Calculations on aqueous etching of the Si–O linkage of the cluster Si(OH)₃-OB(OH)₂, modelling borosilicate glass, by two HF molecules (3 further explicit waters, etchant at 1 mol/L, its parts already together, associative path) with PBE0-D3(BJ)/SMD//B3LYP-D4 (remark: this method missed its lab check; in ωB97M-V/SMD it lies below a neighboring minimum, so is no barrier from that side) yield a ΔG‡(TS2, H transfer) measured from the separated reactants at 25 °C of 32.6 kJ/mol.
With ωB97M-V/SMD//B3LYP-D4, we obtain for Si-H bond oxidation by HO₂⁻ in water (Si cluster model Si(SiH₃)₃-H) (no further explicit waters, etchant at 1 mol/L, multistep oxidation) (remark: this method missed its lab check; probably too high, as this functional overestimates saddles with a long O-O bond; with so few waters the separated reactants lie too high, so the etchant seems too reactive) a ΔG(isolated reactants → TS2) at 25 °C (H-O forms while Si-H and O-O break in TS2) of 67.5 kJ/mol.
Calculations on the hydrolytic splitting of the Ge–Ge bond of the Ge model cluster GeH(GeH₃)₂-GeH₃ in water with the help of H₃PO₄ (3 further explicit waters, etchant at 1 mol/L, direct path with no adduct) with LC-ωPBE-D3(BJ)/SMD//B3LYP-D4 (remark: this method missed its lab check; in ωB97M-V/SMD it lies below a neighboring minimum, so is no barrier from that side) yield a ΔG‡(TS2, H transfer) measured from the separated reactants at 25 °C of 167.5 kJ/mol.
Calculations on the aqueous cleavage of the Si-Ge bond of Si(OH)3-GeH3 (a cluster model of SiGe) by water (helped by NH3) (3 further explicit waters, etchant at 1 mol/L, associative path) with LC-ωPBE-D3(BJ)/SMD//B3LYP-D4 (remark: this method missed its lab check; in ωB97M-V/SMD it lies below a neighboring minimum, so is no barrier from that side) yield a ΔG‡(TS2, H transfer) measured from the separated reactants at 25 °C of 50.9 kJ/mol and a Gibbs free energy change from the isolated reactants to transition state 3 (silicon–germanium bond scission) at 25 °C of 55.2 kJ/mol.
With r²SCAN-D4/SMD//B3LYP-D4, we obtain for HF-mediated scission, with H₃O⁺ present, of the Ge-Ge σ bond in GeH(GeH₃)₂-GeH₃ in water (cluster model of germanium) (3 further explicit waters, etchant at 1 mol/L, its parts already together, dissociative path) (remark: this method missed its lab check; no saddle was found, so a constrained structure stands in for it) a ΔG_TS2 (Ge-F bond forming + H transfer, T = 25 °C, relative to the free reactants) of 137.0 kJ/mol.
With DLPNO-CCSD(T)/CBS//B3LYP-D4 plus ωB97M-V/SMD solvation, we obtain for Ge–O bond cleavage in GeH₃-OH by F⁻ in aqueous solution (3 further explicit waters, etchant at 1 mol/L, associative path) (remark: this method missed its lab check; no saddle was found, so a constrained structure stands in for it; in ωB97M-V/SMD it lies below a neighboring minimum, so is no barrier from that side; a structure keeps a stray imaginary mode) a ΔG(separated reactants → TS2) for Ge–O bond cleavage with transfer of hydrogen at 25 °C of 87.7 kJ/mol.
With ωB97M-V/SMD//B3LYP-D4, we obtain for the aqueous-phase oxidation of Zn(OH)(H₂O)₂-SeH (a model cluster for ZnSe) with H₂O₂ at the Zn-Se bond (3 further explicit waters, etchant at 1 mol/L, multistep oxidation) (remark: this method missed its lab check; probably too high, as this functional overestimates saddles with a long O-O bond; includes the metal's uptake of water; the metal may hold too few waters) a ΔG(isolated reactants → TS2) at 25 °C (Se-O formation, Zn-Se and O-O cleavage and H transfer in TS2) of 112.5 kJ/mol.
With ωB97M-V/SMD//B3LYP-D4, we obtain for Hf–O bond cleavage in Hf(OH)₃-OHf(OH)₃ (a cluster model of HfO₂) by HF₂⁻ in aqueous solution (no further explicit waters, etchant at 1 mol/L, a path on which the metal first binds the new group) (remark: this method missed its lab check; includes the metal's uptake of water; the metal may hold too few waters; with so few waters the separated reactants lie too high, so the etchant seems too reactive; forms with a further bridge, which can be much lower, were left out) a G_rel(TS2) at 25 °C (Hf–F bond making, isolated reactants = 0) of -42.2 kJ/mol and a relative Gibbs energy of the third transition state (hydrogen transfer, 25 °C, separated reactants = 0) of -69.7 kJ/mol.